## WRh3 (space group #59), (100) surface plane, 4.3 Å slab
DFT-r2SCAN results
E_vac − EF: 5.06 eV

## ZrMnGe, (001) surface slab, ~14 Å thick, indexed on the ordered crystal's axes
DFT-PBEsol results
E_vac − EF: 3.40 eV

## TaPd5Zn4 (space group #123), (110) surface plane, 4.0 Å slab
DFT-PBEsol results
E_vac − EF: 4.55 eV

## V6Mo2Mn (space group #12), (010) surface plane, 4.3 Å slab
WC results
E_vac − EF: 4.38 eV

## Ti3Co2Cu (space group #164), (10-10) surface plane, 3.6 Å slab
DFT-PBEsol results
E_vac − EF: 3.69 eV

## PdAu2Sn4 (space group #12), (010) surface plane, 4.2 Å slab
DFT-PBEsol results
E_vac − EF: 4.57 eV

## SrAu2AgGe (space group #44), (010) surface plane, 9.0 Å slab
DFT-r2SCAN results
E_vac − EF: 3.54 eV

## V (space group #229), (10-11) surface plane, 10.2 Å slab
TM results
E_vac − EF: 4.92 eV
expt.: V (Im-3m): work function = 4.44 eV (contact potential)

## YScAsTe (space group #160), (11-20) surface plane, 8.0 Å slab
DFT (LDA) results
E_vac − EF: 3.78 eV

## FeIrCo4 (space group #47), (110) surface plane, 4.1 Å slab
DFT-r2SCAN results
remark: not the ground state
E_vac − EF: 5.00 eV

## Y6Zn5Al (space group Cmmm), (010) surface, 7.5 Å film
DFT-r2SCAN results
E_vac − EF: 3.64 eV

## Ta5Mo (space group #123), (110) surface plane, 6.9 Å slab
r2SCAN+SOC results
E_vac − EF: 4.79 eV

## BaZrIr (space group #129), (100) surface plane, 9.3 Å slab
DFT-HSE06 results
E_vac − EF: 2.58 eV

## Sr2RhGa6, (10-10) film, about 10 Å thick (on the ordered crystal's own axes)
vdW-DF-cx results
E_vac − EF: 2.26 eV

## CoV (space group #221), (110) surface plane, 12.1 Å slab
N12 results
E_vac − EF: 4.29 eV

## RhAl3 (space group #194), (11-20) surface plane, 6.4 Å slab
DFT-PBEsol results
remark: doubtful
E_vac − EF: 4.54 eV

## NbMo2Se4Te2, bismuth on the molybdenum site (next to 6 Se) in a sheet, substituted fraction x = 1/6
DFT-PBEsol results
E_vac − EF: 5.05 eV

## Ti2V2W3 (space group #166), (10-11) surface plane, 7.5 Å slab
DFT-PBEsol results
E_vac − EF: 3.64 eV

## AuZn5 (space group P-62m), (10-10) surface, 8.2 Å film
vdW-DF-C09 results
E_vac − EF: 3.21 eV

## Rh2In5 (space group C2/m), (110) surface, 11.1 Å film
DFT-PBEsol results
E_vac − EF: 4.28 eV

## Ti3Cu2Al4 (space group C2/m), (001) surface, 13.5 Å film
DFT (LDA) results
E_vac − EF: 4.11 eV

## PdPt2NiGe2 (space group #156), (11-20) surface plane, 8.0 Å slab
HISS results
E_vac − EF: 4.89 eV

## Ba2Pt3, (110) film, about 7 Å thick
DFT-r2SCAN results
E_vac − EF: 2.93 eV

## PdSe (space group P42/mmc), (101) surface, 12.7 Å film
v2-sregTM results
E_vac − EF: 5.31 eV

## Mg2Zn2Al, (100) surface slab, around 13 Å in thickness, indices relative to the ordered structure's axes, outermost Mg exchanged for Pb
DFT-r2SCAN results
E_vac − EF: 4.02 eV

## Ca3Pd2Ag (space group #123), (110) surface plane, 5.0 Å slab
BEEF-vdW results
E_vac − EF: 2.79 eV

## Nb2VW (space group #225), (110) surface plane, 9.0 Å slab
r2SCAN+SOC results
E_vac − EF: 4.64 eV

## Ti4FeNi (space group #65), (010) surface plane, 14.3 Å slab
DFT-r2SCAN results
remark: doubtful
E_vac − EF: 3.84 eV

## VB (space group #62), (001) surface plane, 6.4 Å slab
r2SCAN-L results
E_vac − EF: 4.36 eV

## La2Pd6In (space group #164), (10-11) surface plane, 3.9 Å slab
DFT-r2SCAN results
E_vac − EF: 2.99 eV

## Ru6Pt (space group #166), (11-20) surface plane, 6.7 Å slab
DFT-r2SCAN results
E_vac − EF: 4.51 eV

## Y3Co2Sn3 (space group C2/m), (010) surface, 10.8 Å film
DFT-PBEsol results
E_vac − EF: 4.22 eV